{"formula": "CNSOF5", "sg": "P-1", "case": "(021) surface", "xc": "r2SCAN+rVV10", "surface energy per unit area [J m⁻²]": 0.10}